Simulation summary

Compound  Symmetry  Case  Theory  Nearest-neighbor distance of Ti in bulk, q = +1 [Å]  q_Löwdin(Ti), bulk, defect charge +1 [e]
GaN  P6₃mc, No. 186  Ti replacing Ga at a mixed edge–screw threading dislocation with an a+c Burgers vector, b = 1/3⟨11-23⟩, line direction [0001], slip plane (11̄00), lowest-energy core found, one defect every 10.4 Å along the line  DFT (r2SCAN)  1.93  1.34